Q: What does GGA-PBEsol give for Te substituting for Sb in CaCuSb (space group P63/mmc) (1 in 8)?
A: The substitution energy is 0.07 eV.

Task: estimate the DFT-LDA result for Cd_{Zn} (site 1 of 5) in monoclinic Mg3Zn5Se4Te4 (space group Pm) (1 out of 10) (remark: doubtful: it includes the strain energy of another functional's geometry).
Answer: substitution energy 0.14 eV

Q: What does GGA-PBEsol give for Si_{As} (site 1 of 3) in rhombohedral gallium aluminum arsenide (GaAl6As7) (space group R3) (1 out of 28)?
A: The substitution energy is 1.94 eV.

Task: estimate the HSE06 hybrid DFT result for Ir_{Ge} in beta-Ge3N4 (1 out of 18).
Answer: substitution energy 4.55 eV

Q: What does GGA-PBEsol give for Ge_{As} (next to 2 Ga and 2 In) in orthorhombic In3GaAs3Sb (space group Pmm2) (1 out of 12) (remark: doubtful)?
A: The substitution energy is 0.85 eV.

Task: estimate the GGA-PBEsol result for P_{Ge} (site 1 of 3) in orthorhombic Ge3Si3C4 (space group Imm2) (1 out of 15) (remark: doubtful: it relaxed to a cell whose proportions differ from the given one's by over 8%).
Answer: substitution energy 0.67 eV

Q: What does r²SCAN+D3(BJ) give for Se_{S} (site 4 of 5) in triclinic Ga8Te3S5 (space group P1) (1 out of 10)?
A: The substitution energy is 0.18 eV.

Q: What does SevenNet-0 (machine-learned potential) give for Zn_{Ag} in tetragonal strontium silver copper silicide (SrAgCuSi2) (space group I-4m2) (1 out of 5)?
A: The substitution energy is -0.29 eV.

Task: estimate the DFT-LDA result for Pb substituting for Al (site 3 of 4) in TiCo2Ni3Al4 (space group P4mm) (1 in 16) (remark: doubtful: it includes the strain energy of another functional's geometry).
Answer: substitution energy 3.02 eV

Q: What does HSE06 hybrid DFT give for Br substituting for Cl in MgInCl3 (space group Pm-3m) (1 in 24) (remark: doubtful: it includes the strain energy of another functional's geometry)?
A: The substitution energy is 0.50 eV.

Task: estimate the BEEF-vdW result for Rb substituting for K in KNbO3 (space group Fd-3m) (1 in 8) (remark: doubtful: it includes the strain energy of another functional's geometry).
Answer: substitution energy 0.16 eV

Task: estimate the MACE-MPA-0 (machine-learned potential) result for a vanadium substitutional on Ti in cubic titanium iridium boride (Ti2Ir6B) (space group Fm-3m) (1 out of 8).
Answer: substitution energy 1.55 eV

Q: What does HSE06 hybrid DFT give for As_{In} in CuAl2-type AgIn2 (1 out of 16)?
A: The substitution energy is 0.36 eV.

Q: What does r2SCAN meta-GGA give for Rb_{Na} in trigonal sodium ruthenium fluoride (Na2RuF6) (space group P-31m) (1 out of 6) (remark: doubtful: the reference from which the result counts may be unsound)?
A: The substitution energy is -0.09 eV.

Q: What does r2SCAN meta-GGA give for Ge_{Sn} in trigonal Pb5SnS5Se (space group P3m1) (1 out of 4)?
A: The substitution energy is 0.54 eV.

Task: estimate the r2SCAN meta-GGA result for Li_{Fe} in bcc Fe (space group Im-3m) (1 out of 32).
Answer: substitution energy 1.02 eV

Task: estimate the GGA-PBEsol result for Ga_{Al} in orthorhombic Pt2PdAl intermetallic (space group Fmmm) (1 out of 8).
Answer: substitution energy 0.85 eV

Q: What does HSE06 hybrid DFT give for Al_{Ga} (12-fold site) in tetragonal UIrGa5 intermetallic (space group P4/mmm) (1 out of 20)?
A: The substitution energy is 0.07 eV.

Q: What does r2SCAN meta-GGA give for Zn substituting for B in SrB2PtO6 (space group R-3) (1 in 8)?
A: The substitution energy is 5.05 eV.

Task: estimate the r2SCAN meta-GGA result for Ta_{Ti} in γ-TiCu (space group P4/nmm) (1 out of 16).
Answer: substitution energy 0.31 eV

Q: What does r²SCAN-L give for Te_{B} in zinc-blende BP (space group F-43m) (1 out of 27) (remark: doubtful: it includes the strain energy of another functional's geometry)?
A: The substitution energy is 8.12 eV.

Task: estimate the DFT-LDA result for P_{Te} in tetragonal copper mercury gallium telluride (CuHg2GaTe4) (space group I-42m) (1 out of 16) (remark: doubtful: it includes the strain energy of another functional's geometry).
Answer: substitution energy 0.47 eV

Q: What does r2SCAN meta-GGA give for Be_{In} in inverse perovskite Sc3InN (1 out of 8)?
A: The substitution energy is 1.70 eV.

Task: estimate the DFT-LDA result for Te substituting for As in In4PAsSb2 (space group Amm2) (1 in 4) (remark: doubtful).
Answer: substitution energy 0.09 eV